DFT results

Ru2Al9 in P21/c by DFT-r2SCAN -> DOS(E_F) 0.38 per eV per atom
Ga2In6Ag in C2/m, #12 by DFT-r2SCAN -> worst-axis ρ_0λ 17.0 ×10⁻¹⁶ Ω m²
Sc4Pt3Ge in R-3m by DFT-r2SCAN (remark: metallic, and in good metals electrons carry most of the heat) -> B/G 3.76, longitudinal sound velocity 4.32 km/s, S-wave velocity V_S 1.91 km/s, average sound velocity 2.16 km/s, Debye temperature θ_D 245 K, theoretical minimum κ_L 0.66 W/m·K
Hg3TeCl4 in Pbca, #61 by r²SCAN+rVV10 -> d_NN(Hg–Cl) 2.39 angstrom, d_NN(Hg–Te) 2.66 angstrom
RhCoGe in P4/nmm, #129 by DFT-r2SCAN -> calculated energy band gap 0.00 eV
SnIn2Ag5 in I4/mmm, #139 by DFT-r2SCAN -> EFG V_zz (In) 4.49 ×10²¹ V/m², η_Q(In) 0.71, magnitude of C_Q(In) 83.7 MHz, highest zero-field quadrupole resonance frequency of the In nuclei 13.4 MHz, EFG V_zz (Sn) -7.85 ×10²¹ V/m², η_Q(Sn) 0.00
In2Ti8Sb in C2/m, #12 by DFT-r2SCAN -> K_0 108 GPa
AlCuPtPd in Pmmm, #47 by DFT-r2SCAN -> small-sphere absorption in water over the 400–700 nm range 17 μm²/μm³, small-sphere absorption in water over the 700–1350 nm range 3.9 μm²/μm³